Relaxed structures from a DFT study of Al on Mg's site next to F on O's site in MgO (Fm-3m)

They can include metastable forms and reference structures, such as a clean host or a free molecule. Learned potentials proposed many of the starting structures, and made any amorphous part.

A periodic cell (AlFMg79O79, charge +2), relaxed in HSE06:
160
Lattice="4.2019 8.4039 -8.4039 8.4039 8.4039 4.2019 8.4039 -8.4039 4.2019" pbc="T T T"
Mg 4.2 6.298 -6.299
O 6.297 6.333 -6.334
Mg 6.317 8.404 -6.215
O 8.406 2.094 -4.202
Mg 10.469 2.132 -4.203
O 2.102 4.199 -4.2
Mg 4.201 4.203 -4.203
O 6.297 4.208 -4.207
Mg 8.397 4.207 -4.203
O 10.519 4.191 -4.204
Mg 12.598 4.254 -4.203
O 4.204 6.323 -4.22
Mg 6.303 6.296 -4.193
O 8.399 6.306 -4.211
Mg 10.502 6.309 -4.205
O 6.284 8.404 -4.204
Mg 8.412 8.404 -4.197
O 10.499 8.404 -4.21
O 8.398 10.503 -4.211
Mg 10.502 10.5 -4.205
O 10.519 12.618 -4.204
Mg 12.598 12.555 -4.203
O 12.623 0.001 -2.292
O 8.412 0.001 -2.113
Mg 10.471 0.001 -2.073
O 2.095 2.073 -2.072
Mg 4.206 2.105 -2.103
O 6.3 2.1 -2.099
Mg 8.399 2.108 -2.098
O 10.512 2.092 -2.113
Mg 12.604 2.107 -2.097
O 14.7 2.072 -2.132
O 4.197 4.202 -2.098
Mg 6.302 4.204 -2.101
O 8.405 4.205 -2.102
Mg 10.502 4.205 -2.1
O 12.606 4.185 -2.122
Mg 14.706 4.213 -2.094
O 6.302 6.305 -2.099
Mg 8.403 6.301 -2.107
O 10.502 6.302 -2.104
Mg 12.603 6.31 -2.101
O 14.702 6.303 -2.099
Mg 16.799 6.301 -2.103
O 8.4 8.404 -2.111
Mg 10.506 8.404 -2.112
O 12.599 8.404 -2.099
Mg 14.7 8.404 -2.102
O 16.811 8.404 -2.088
Mg 8.403 10.508 -2.107
O 10.502 10.507 -2.104
Mg 12.603 10.499 -2.101
O 14.702 10.506 -2.099
Mg 16.799 10.508 -2.103
Mg 10.502 12.604 -2.1
O 12.606 12.624 -2.122
Mg 14.706 12.596 -2.094
Mg 6.319 -2.111 0
O 8.411 -2.104 0
Mg 10.504 -2.104 0.001
F 2.105 0.001 -0.001
Mg 4.324 0.001 -0.001
O 6.328 0.001 -0.003
Mg 8.409 0.001 0.004
O 10.525 0.001 -0.015
O 4.182 2.078 -0.001
Mg 6.319 2.112 0
O 8.411 2.105 0
Mg 10.504 2.105 0.001
O 12.608 2.082 -0.018
Mg 14.707 2.109 0.009
Mg 2.116 2.192 -0.001
Mg 4.211 4.214 0.001
O 6.305 4.204 0.004
Mg 8.405 4.205 0
O 10.506 4.206 0.002
Mg 12.604 4.202 -0.001
O 14.701 4.197 -0.005
Mg 16.801 4.198 -0.001
Mg 6.301 6.301 0
O 8.407 6.324 0.018
Mg 10.506 6.296 -0.011
O 12.597 6.304 0.002
Mg 14.7 6.301 0
O 16.81 6.311 0
Mg 18.873 6.273 -0.001
Mg 8.398 8.404 -0.05
O 10.485 8.404 -0.001
Mg 12.612 8.404 -0.011
O 14.697 8.404 0.005
Mg 16.773 8.404 -0.001
O 18.976 8.404 0
Al 20.816 8.404 -0.001
Mg 10.506 10.513 -0.011
O 12.597 10.505 0.002
Mg 14.7 10.508 0
Mg 12.598 0.001 0.05
Mg 10.52 8.404 2.011
O 4.198 -4.198 2.098
Mg 6.301 -4.2 2.098
O 8.408 -4.219 2.121
Mg 10.507 -4.19 2.093
Mg 4.207 -2.102 2.1
O 6.303 -2.1 2.096
Mg 8.407 -2.095 2.099
O 10.507 -2.1 2.099
Mg 12.605 -2.101 2.108
O 4.181 0.001 2.072
Mg 6.32 0.001 2.109
O 8.411 0.001 2.097
Mg 10.503 0.001 2.109
O 12.608 0.001 2.111
Mg 14.705 0.001 2.105
Mg 4.207 2.104 2.1
O 6.303 2.101 2.096
Mg 8.407 2.096 2.099
O 10.507 2.101 2.099
Mg 12.605 2.102 2.108
O 14.706 2.1 2.103
O 4.198 4.2 2.098
Mg 6.301 4.201 2.098
O 8.408 4.221 2.121
Mg 10.507 4.191 2.093
O 12.601 4.203 2.104
Mg 14.706 4.201 2.101
O 16.809 4.2 2.1
O 6.309 6.314 2.113
Mg 8.403 6.299 2.097
O 10.499 6.332 2.13
Mg 12.61 6.3 2.099
O 14.704 6.305 2.103
Mg 16.803 6.297 2.104
O 18.915 6.313 2.089
O 12.584 8.404 2.126
Mg 14.717 8.404 2.093
O 8.422 8.404 2.291
O 8.421 -6.492 4.201
O 10.487 -4.2 4.202
O 8.401 -2.094 4.2
Mg 10.505 -2.089 4.203
O 12.607 -2.099 4.207
Mg 8.405 0.001 4.202
O 10.506 0.001 4.206
Mg 12.599 0.001 4.203
O 14.725 0.001 4.218
O 8.401 2.095 4.2
Mg 10.505 2.091 4.203
O 12.607 2.101 4.207
Mg 14.705 2.104 4.202
O 16.811 2.081 4.22
O 10.487 4.201 4.202
Mg 12.615 4.191 4.202
O 14.709 4.201 4.205
Mg 16.809 4.2 4.202
Mg 10.52 6.213 4.201
O 12.586 6.327 4.201
O 8.421 6.493 4.201
Mg 14.671 0.001 6.275
O 14.712 2.091 6.315
Mg 16.807 2.106 6.299

A periodic cell (AlFMg79O79), relaxed in HSE06:
160
Lattice="4.2019 8.4039 -8.4039 8.4039 8.4039 4.2019 8.4039 -8.4039 4.2019" pbc="T T T"
O 8.399 4.21 -6.303
Mg 4.185 6.31 -6.311
O 6.296 6.312 -6.31
Mg 6.282 8.401 -6.281
O 8.485 8.406 -6.258
O 8.41 2.094 -4.207
Mg 10.471 2.153 -4.207
O 12.484 2.188 -4.206
Mg 4.2 4.198 -4.201
O 6.303 4.202 -4.204
Mg 8.396 4.221 -4.206
O 10.477 4.236 -4.201
Mg 12.585 4.229 -4.201
O 4.198 6.297 -4.199
Mg 6.298 6.304 -4.204
O 8.398 6.31 -4.201
Mg 10.502 6.312 -4.197
O 12.61 6.307 -4.195
O 6.296 8.405 -4.206
Mg 8.414 8.405 -4.201
O 10.526 8.406 -4.181
Mg 12.617 8.405 -4.189
O 8.401 10.502 -4.202
Mg 10.505 10.501 -4.198
O 12.611 10.505 -4.197
O 10.49 12.585 -4.204
Mg 12.594 12.59 -4.202
O 12.537 14.659 -4.206
O 8.432 0.002 -2.127
Mg 10.503 0.003 -2.078
O 12.542 0.002 -2.053
O 2.097 2.094 -2.097
Mg 4.207 2.09 -2.092
O 6.32 2.099 -2.104
Mg 8.411 2.111 -2.1
O 10.488 2.111 -2.095
Mg 12.583 2.102 -2.105
O 14.7 2.081 -2.117
O 4.202 4.194 -2.099
Mg 6.302 4.203 -2.104
O 8.401 4.207 -2.103
Mg 10.501 4.214 -2.097
O 12.603 4.211 -2.093
Mg 14.702 4.194 -2.107
O 6.297 6.301 -2.107
Mg 8.4 6.305 -2.104
O 10.505 6.31 -2.094
Mg 12.607 6.307 -2.093
O 14.71 6.301 -2.1
O 8.4 8.405 -2.106
Mg 10.509 8.405 -2.094
O 12.612 8.405 -2.09
Mg 14.707 8.405 -2.1
O 16.811 8.405 -2.096
Mg 8.402 10.506 -2.107
O 10.506 10.501 -2.097
Mg 12.607 10.504 -2.095
O 14.709 10.508 -2.101
Mg 10.505 12.599 -2.1
O 12.604 12.601 -2.097
Mg 14.704 12.612 -2.103
Mg 6.347 -2.133 -0.002
O 8.421 -2.107 -0.003
Mg 10.508 -2.109 0.003
Mg 4.471 -0.001 0.001
O 6.403 0.001 -0.006
Mg 8.433 0.001 0.005
O 10.494 0.001 0.016
Mg 12.589 0.001 0.016
Mg 2.048 2.083 -0.005
O 4.235 2.093 -0.001
Mg 6.341 2.127 0
O 8.417 2.11 0
Mg 10.505 2.112 0.005
O 12.601 2.109 0.002
Mg 14.702 2.1 -0.003
Mg 4.199 4.186 -0.001
O 6.307 4.205 -0.004
Mg 8.409 4.212 -0.001
O 10.505 4.214 0.006
Mg 12.605 4.209 0.002
O 14.71 4.202 -0.007
Mg 16.806 4.19 -0.006
Mg 6.294 6.299 -0.01
O 8.399 6.302 -0.007
Mg 10.503 6.312 0.006
O 12.609 6.309 0.008
Mg 14.71 6.3 -0.004
O 16.822 6.314 -0.008
Mg 18.9 6.271 -0.006
Mg 8.379 8.405 -0.03
O 10.497 8.405 0.012
Mg 12.608 8.404 0.014
O 14.719 8.405 -0.006
Mg 16.802 8.406 -0.011
O 19.039 8.414 -0.016
Mg 10.503 10.5 0.001
O 12.609 10.501 0.005
Mg 14.707 10.509 -0.002
O 10.507 12.599 0.001
F 2.675 -0.149 0.18
O 8.274 8.406 2.01
Mg 6.299 -4.193 2.097
O 8.403 -4.197 2.094
Mg 10.503 -4.208 2.104
Mg 4.217 -2.086 2.091
O 6.326 -2.099 2.103
Mg 8.414 -2.103 2.103
O 10.506 -2.106 2.106
Mg 12.602 -2.108 2.1
Mg 6.347 0 2.138
O 8.42 0.001 2.115
Mg 10.504 0.001 2.108
O 12.594 0.001 2.095
Mg 14.696 0 2.089
Mg 4.212 2.083 2.094
O 6.322 2.102 2.101
Mg 8.414 2.106 2.104
O 10.506 2.108 2.105
Mg 12.602 2.109 2.098
O 14.702 2.103 2.092
O 4.196 4.191 2.097
Mg 6.3 4.196 2.098
O 8.404 4.203 2.097
Mg 10.505 4.21 2.104
O 12.608 4.207 2.097
Mg 14.71 4.201 2.095
O 16.81 4.2 2.094
O 6.279 6.294 2.091
Mg 8.38 6.305 2.097
O 10.501 6.322 2.119
Mg 12.618 6.311 2.114
O 14.731 6.305 2.092
Mg 16.82 6.296 2.096
O 18.899 6.299 2.1
Mg 10.451 8.408 2.112
O 12.638 8.404 2.108
Mg 14.747 8.403 2.073
O 10.496 -4.216 4.202
Mg 10.505 -2.107 4.204
O 12.597 -2.108 4.198
O 10.509 0.001 4.208
Mg 12.595 0 4.187
O 14.672 0 4.165
Mg 10.506 2.108 4.203
O 12.598 2.107 4.196
Mg 14.7 2.105 4.19
O 16.804 2.104 4.191
O 10.503 4.211 4.202
Mg 12.617 4.209 4.199
O 14.723 4.191 4.195
Mg 16.816 4.194 4.197
Mg 10.485 6.294 4.205
O 12.682 6.268 4.199
Mg 14.668 0.003 6.248
Mg 12.601 -2.112 6.294
Mg 12.599 2.114 6.293
O 14.678 2.114 6.289
Mg 16.78 2.111 6.291
Al 16.752 0.055 8.328

A periodic cell (AlFMg79O79, charge +2), relaxed in DD-r2SCAN (33.3% exact exchange):
160
Lattice="4.1658 8.3316 -8.3316 8.3316 8.3316 4.1658 8.3316 -8.3316 4.1658" pbc="T T T"
O 6.243 6.278 -6.278
Mg 4.165 6.243 -6.243
Mg 6.264 8.332 -6.162
O 8.334 2.076 -4.164
Mg 10.379 2.112 -4.165
O 2.084 4.163 -4.163
Mg 4.165 4.167 -4.165
O 6.244 4.171 -4.17
Mg 8.326 4.171 -4.166
O 10.429 4.154 -4.167
Mg 12.491 4.213 -4.165
Mg 6.249 6.242 -4.156
O 4.169 6.268 -4.182
O 8.327 6.252 -4.173
Mg 10.412 6.254 -4.167
O 6.231 8.332 -4.166
Mg 8.34 8.332 -4.16
O 10.409 8.332 -4.172
O 8.327 10.412 -4.173
Mg 10.412 10.409 -4.167
O 10.429 12.509 -4.167
Mg 12.491 12.45 -4.165
O 12.515 0 -2.268
O 8.34 0 -2.093
Mg 10.382 0 -2.054
O 2.077 2.054 -2.053
Mg 4.171 2.087 -2.084
O 6.246 2.081 -2.079
Mg 8.327 2.089 -2.079
O 10.422 2.073 -2.094
Mg 12.496 2.089 -2.077
O 14.574 2.054 -2.112
O 12.498 4.149 -2.101
O 4.161 4.165 -2.079
Mg 6.249 4.167 -2.081
O 8.333 4.168 -2.083
Mg 10.412 4.168 -2.081
Mg 14.58 4.176 -2.075
Mg 8.331 6.247 -2.087
O 10.412 6.247 -2.085
O 14.576 6.248 -2.08
Mg 16.655 6.247 -2.083
O 6.249 6.251 -2.08
Mg 12.495 6.254 -2.083
O 8.328 8.332 -2.09
Mg 10.416 8.332 -2.093
O 12.492 8.332 -2.08
Mg 14.574 8.332 -2.083
O 16.667 8.332 -2.069
Mg 8.331 10.416 -2.087
O 10.412 10.416 -2.085
Mg 12.495 10.409 -2.083
O 14.576 10.415 -2.08
Mg 16.655 10.417 -2.084
Mg 10.412 12.495 -2.081
O 12.498 12.515 -2.101
Mg 14.58 12.487 -2.075
Mg 6.265 -2.093 0.001
O 8.339 -2.087 0.001
Mg 10.414 -2.086 0.002
F 2.081 0 0
Mg 4.284 0 0
O 6.274 0 -0.001
Mg 8.337 0 0.005
O 10.434 0 -0.013
Mg 12.491 0 0.047
O 4.146 2.059 0
Mg 6.265 2.093 0.001
O 8.339 2.087 0.001
Mg 10.414 2.087 0.002
O 12.5 2.064 -0.016
Mg 14.581 2.09 0.01
Mg 2.099 2.171 0.001
Mg 4.175 4.177 0.002
O 6.251 4.167 0.005
Mg 8.333 4.168 0.001
O 10.416 4.169 0.003
Mg 12.497 4.165 0
O 14.575 4.161 -0.004
Mg 16.657 4.161 0
Mg 6.247 6.246 0.001
Mg 10.416 6.241 -0.01
O 12.49 6.249 0.004
Mg 14.574 6.247 0.001
Mg 18.711 6.219 0.001
O 8.335 6.268 0.019
O 16.666 6.256 0.002
Mg 8.326 8.332 -0.044
O 10.396 8.332 0
Mg 12.503 8.332 -0.01
O 14.572 8.332 0.006
Mg 16.631 8.332 0
O 18.814 8.332 0.001
Al 20.641 8.332 0.001
Mg 10.416 10.422 -0.01
O 12.49 10.414 0.004
Mg 14.574 10.417 0.001
Mg 10.43 8.332 1.997
O 4.162 -4.163 2.081
Mg 6.247 -4.164 2.081
O 8.336 -4.183 2.103
Mg 10.417 -4.155 2.077
Mg 4.172 -2.085 2.084
O 6.249 -2.083 2.08
Mg 8.335 -2.078 2.082
O 10.417 -2.083 2.082
Mg 12.497 -2.083 2.091
O 4.145 0 2.055
Mg 6.266 0 2.091
O 8.339 0 2.081
Mg 10.413 0 2.091
O 12.5 0 2.093
Mg 14.579 0 2.088
Mg 4.172 2.085 2.084
O 6.249 2.083 2.079
Mg 8.335 2.078 2.082
O 10.417 2.083 2.082
Mg 12.497 2.083 2.091
O 14.58 2.081 2.086
O 4.162 4.163 2.081
Mg 6.247 4.164 2.081
O 8.336 4.184 2.103
Mg 10.417 4.155 2.077
O 12.493 4.167 2.087
Mg 14.58 4.165 2.084
O 16.665 4.163 2.083
Mg 8.331 6.243 2.079
Mg 12.503 6.245 2.081
Mg 16.658 6.243 2.087
O 6.255 6.259 2.097
O 10.409 6.278 2.113
O 14.578 6.25 2.087
O 18.754 6.259 2.072
O 12.475 8.332 2.109
Mg 14.591 8.332 2.076
O 8.35 8.332 2.269
O 8.349 -6.433 4.167
O 10.398 -4.165 4.167
O 8.329 -2.077 4.165
Mg 10.415 -2.072 4.168
O 12.499 -2.082 4.172
Mg 8.333 0 4.167
O 10.416 0 4.171
Mg 12.491 0 4.168
O 14.598 0 4.182
O 8.329 2.077 4.165
Mg 10.415 2.073 4.168
O 12.499 2.082 4.172
Mg 14.579 2.086 4.167
O 16.666 2.064 4.185
O 10.398 4.165 4.167
Mg 12.506 4.155 4.167
O 14.582 4.165 4.171
Mg 16.665 4.163 4.167
Mg 10.43 6.161 4.166
O 12.477 6.273 4.166
O 8.35 6.434 4.167
Mg 14.545 0 6.222
Mg 16.662 2.089 6.244
O 14.587 2.072 6.262

A periodic cell (AlFMg79O79), relaxed in DD-r2SCAN (33.3% exact exchange):
160
Lattice="4.1658 8.3316 -8.3316 8.3316 8.3316 4.1658 8.3316 -8.3316 4.1658" pbc="T T T"
Mg 4.148 6.257 -6.259
O 8.324 4.173 -6.248
O 6.238 6.251 -6.249
Mg 6.228 8.326 -6.228
O 8.42 8.335 -6.194
O 8.332 2.076 -4.17
Mg 10.372 2.135 -4.171
O 12.361 2.165 -4.171
Mg 4.162 4.162 -4.165
O 6.245 4.164 -4.166
Mg 8.32 4.185 -4.169
O 10.383 4.199 -4.164
Mg 12.473 4.19 -4.165
O 4.159 6.244 -4.164
Mg 6.242 6.249 -4.168
O 8.324 6.255 -4.163
Mg 10.41 6.257 -4.16
O 12.5 6.252 -4.158
O 6.239 8.332 -4.17
Mg 8.342 8.332 -4.163
Mg 12.506 8.332 -4.151
O 8.327 10.413 -4.165
Mg 10.414 10.411 -4.162
O 12.501 10.415 -4.16
O 10.4 12.48 -4.168
Mg 12.485 12.485 -4.166
O 12.432 14.544 -4.171
O 10.436 8.333 -4.142
O 8.358 0.002 -2.109
Mg 10.414 0.004 -2.064
O 2.076 2.084 -2.087
Mg 4.166 2.073 -2.074
O 6.261 2.08 -2.084
Mg 8.335 2.092 -2.081
O 10.394 2.093 -2.077
Mg 12.472 2.084 -2.086
O 14.571 2.062 -2.098
O 4.163 4.158 -2.08
Mg 6.245 4.166 -2.085
O 8.325 4.17 -2.083
Mg 10.407 4.178 -2.078
O 12.491 4.173 -2.076
Mg 14.573 4.155 -2.089
O 6.24 6.247 -2.088
O 14.58 6.246 -2.082
Mg 8.326 6.25 -2.085
O 10.412 6.256 -2.074
Mg 12.495 6.251 -2.074
O 8.325 8.332 -2.087
Mg 10.416 8.332 -2.074
O 12.501 8.332 -2.07
Mg 14.577 8.332 -2.081
O 16.661 8.332 -2.078
Mg 8.327 10.415 -2.088
O 10.414 10.411 -2.078
Mg 12.496 10.414 -2.077
O 14.579 10.417 -2.082
Mg 10.413 12.492 -2.083
O 12.493 12.494 -2.08
Mg 14.575 12.504 -2.083
O 12.436 0.003 -2.047
Mg 6.292 -2.117 -0.002
O 8.348 -2.089 -0.003
Mg 10.416 -2.09 0.002
Mg 4.435 -0.003 0.002
O 6.349 0.001 -0.005
Mg 8.361 0 0.004
O 10.405 0.001 0.013
Mg 12.481 0.001 0.012
Mg 2.023 2.053 -0.008
O 4.191 2.068 0
Mg 6.284 2.107 0.001
O 8.343 2.092 0.001
Mg 10.413 2.093 0.004
O 12.491 2.089 0
Mg 14.574 2.081 -0.004
Mg 4.158 4.147 -0.001
O 6.249 4.167 -0.003
Mg 8.334 4.176 0.001
O 10.412 4.178 0.006
Mg 12.494 4.172 0.002
O 14.581 4.165 -0.007
Mg 16.66 4.155 -0.006
Mg 6.236 6.244 -0.009
O 8.323 6.248 -0.005
Mg 14.581 6.245 -0.003
Mg 18.738 6.222 -0.007
Mg 10.41 6.258 0.009
O 12.498 6.254 0.009
O 16.675 6.26 -0.008
Mg 8.304 8.333 -0.027
O 10.402 8.333 0.015
Mg 12.495 8.331 0.016
O 14.588 8.332 -0.004
Mg 16.656 8.333 -0.01
O 18.876 8.344 -0.018
Mg 10.411 10.41 0.001
O 12.498 10.41 0.005
Mg 14.577 10.418 -0.001
O 10.414 12.492 -0.001
F 2.676 -0.206 0.23
O 8.189 8.336 1.996
Mg 6.242 -4.157 2.079
O 8.328 -4.161 2.077
Mg 10.41 -4.172 2.086
Mg 4.18 -2.067 2.072
O 6.272 -2.082 2.086
Mg 8.34 -2.085 2.086
O 10.414 -2.088 2.088
Mg 12.491 -2.09 2.083
Mg 6.293 0 2.121
O 8.348 0.001 2.096
Mg 10.412 0 2.089
O 12.484 0 2.077
Mg 14.567 0 2.071
Mg 4.173 2.063 2.078
O 6.267 2.085 2.083
Mg 8.339 2.088 2.087
O 10.413 2.089 2.086
Mg 12.492 2.089 2.08
O 14.573 2.084 2.074
O 4.158 4.153 2.079
Mg 6.243 4.16 2.081
O 8.329 4.168 2.081
Mg 10.413 4.174 2.087
O 12.497 4.169 2.078
Mg 14.582 4.164 2.077
O 16.664 4.164 2.076
O 6.222 6.24 2.074
Mg 16.674 6.243 2.078
O 18.736 6.247 2.08
Mg 8.306 6.251 2.08
O 10.408 6.266 2.102
Mg 12.507 6.255 2.099
O 14.603 6.25 2.073
Mg 10.354 8.339 2.105
O 12.523 8.331 2.096
Mg 14.618 8.33 2.057
O 14.542 0 4.13
O 10.401 -4.183 4.166
Mg 10.412 -2.09 4.168
O 12.486 -2.091 4.163
O 10.415 0 4.172
Mg 12.483 0 4.152
Mg 10.413 2.089 4.167
O 12.487 2.087 4.16
Mg 14.57 2.086 4.153
O 16.657 2.085 4.155
O 10.41 4.175 4.166
Mg 12.508 4.17 4.163
O 14.597 4.152 4.159
Mg 16.67 4.159 4.16
Mg 10.395 6.24 4.171
O 12.583 6.203 4.161
Mg 12.489 -2.095 6.241
Mg 14.533 0.003 6.194
Mg 12.486 2.096 6.238
O 14.547 2.096 6.234
Mg 16.632 2.097 6.232
Al 16.614 0.078 8.238

A periodic cell (AlFMg79O79, charge +2), relaxed in r2SCAN:
160
Lattice="4.2038 8.4076 -8.4076 8.4076 8.4076 4.2038 8.4076 -8.4076 4.2038" pbc="T T T"
Mg 4.203 6.3 -6.3
O 6.3 6.335 -6.336
Mg 6.321 8.408 -6.219
O 8.41 2.095 -4.202
Mg 10.473 2.132 -4.203
O 2.103 4.201 -4.201
Mg 4.203 4.205 -4.203
O 6.301 4.209 -4.208
Mg 8.401 4.209 -4.204
O 10.524 4.192 -4.205
Mg 12.605 4.253 -4.203
O 4.207 6.325 -4.22
Mg 6.306 6.298 -4.194
O 8.403 6.308 -4.211
Mg 10.507 6.311 -4.205
O 6.288 8.408 -4.204
Mg 8.416 8.408 -4.198
O 10.504 8.408 -4.21
O 8.403 10.507 -4.211
Mg 10.507 10.504 -4.205
O 10.524 12.623 -4.205
Mg 12.605 12.562 -4.203
O 12.629 0 -2.29
O 8.416 0 -2.112
Mg 10.476 0 -2.073
O 2.097 2.073 -2.071
Mg 4.209 2.106 -2.103
O 6.303 2.101 -2.098
Mg 8.403 2.108 -2.098
O 10.517 2.092 -2.113
Mg 12.61 2.108 -2.096
O 14.707 2.073 -2.132
O 4.199 4.203 -2.098
Mg 6.306 4.205 -2.1
O 8.409 4.207 -2.102
Mg 10.507 4.206 -2.1
O 12.612 4.186 -2.121
Mg 14.713 4.214 -2.094
O 6.306 6.308 -2.099
Mg 8.407 6.304 -2.106
O 10.507 6.304 -2.104
Mg 12.609 6.312 -2.101
O 14.709 6.305 -2.099
Mg 16.806 6.304 -2.103
O 8.404 8.408 -2.11
Mg 10.511 8.408 -2.112
O 12.606 8.408 -2.099
Mg 14.707 8.408 -2.102
O 16.819 8.408 -2.088
Mg 8.407 10.512 -2.106
O 10.507 10.511 -2.104
Mg 12.609 10.504 -2.101
O 14.709 10.51 -2.099
Mg 16.806 10.512 -2.103
Mg 10.507 12.609 -2.1
O 12.612 12.629 -2.121
Mg 14.713 12.601 -2.094
Mg 6.322 -2.112 0.001
O 8.415 -2.106 0.001
Mg 10.509 -2.105 0.002
F 2.109 0 0
Mg 4.324 0 0
O 6.331 0 -0.001
Mg 8.413 0 0.005
O 10.529 0 -0.013
Mg 12.605 0 0.049
O 4.184 2.078 0
Mg 6.322 2.112 0.001
O 8.415 2.106 0.001
Mg 10.509 2.106 0.002
O 12.614 2.083 -0.016
Mg 14.714 2.109 0.01
Mg 2.118 2.191 0
Mg 4.213 4.215 0.002
O 6.308 4.205 0.005
Mg 8.409 4.207 0.001
O 10.511 4.207 0.003
Mg 12.611 4.203 0
O 14.708 4.199 -0.004
Mg 16.809 4.199 0
Mg 6.304 6.303 0.001
O 8.411 6.326 0.019
Mg 10.511 6.298 -0.01
O 12.604 6.306 0.003
Mg 14.707 6.304 0.001
O 16.817 6.313 0.002
Mg 18.881 6.275 0.001
Mg 8.402 8.408 -0.046
O 10.491 8.408 0
Mg 12.618 8.408 -0.01
O 14.705 8.408 0.006
Mg 16.782 8.408 0
O 18.984 8.408 0.001
Al 20.825 8.408 0.001
Mg 10.511 10.517 -0.01
O 12.604 10.509 0.003
Mg 14.707 10.512 0.001
Mg 10.525 8.408 2.015
O 4.2 -4.201 2.1
Mg 6.305 -4.202 2.1
O 8.412 -4.222 2.122
Mg 10.512 -4.193 2.096
Mg 4.21 -2.104 2.103
O 6.306 -2.102 2.099
Mg 8.411 -2.096 2.101
O 10.513 -2.102 2.101
Mg 12.611 -2.102 2.11
O 4.183 0 2.075
Mg 6.323 0 2.111
O 8.415 0 2.1
Mg 10.508 0 2.11
O 12.614 0 2.113
Mg 14.712 0 2.107
Mg 4.21 2.104 2.103
O 6.306 2.102 2.099
Mg 8.411 2.097 2.101
O 10.513 2.102 2.101
Mg 12.611 2.103 2.11
O 14.713 2.1 2.105
O 4.2 4.201 2.1
Mg 6.305 4.202 2.1
O 8.412 4.222 2.122
Mg 10.512 4.193 2.096
O 12.607 4.205 2.106
Mg 14.713 4.203 2.103
O 16.817 4.201 2.102
O 6.312 6.316 2.115
Mg 8.407 6.3 2.098
O 10.504 6.335 2.132
Mg 12.617 6.302 2.101
O 14.711 6.307 2.105
Mg 16.81 6.3 2.106
O 18.924 6.316 2.091
O 12.59 8.408 2.128
Mg 14.724 8.408 2.095
O 8.426 8.408 2.291
O 8.426 -6.493 4.204
O 10.493 -4.202 4.205
O 8.406 -2.096 4.203
Mg 10.51 -2.091 4.206
O 12.613 -2.101 4.21
Mg 8.409 0 4.205
O 10.511 0 4.209
Mg 12.605 0 4.206
O 14.731 0 4.221
O 8.406 2.096 4.203
Mg 10.51 2.091 4.206
O 12.613 2.101 4.21
Mg 14.712 2.105 4.205
O 16.819 2.082 4.223
O 10.493 4.203 4.205
Mg 12.621 4.193 4.205
O 14.716 4.203 4.209
Mg 16.817 4.201 4.205
Mg 10.525 6.217 4.204
O 12.592 6.33 4.204
O 8.426 6.493 4.204
Mg 14.677 0 6.278
O 14.719 2.091 6.319
Mg 16.815 2.108 6.302
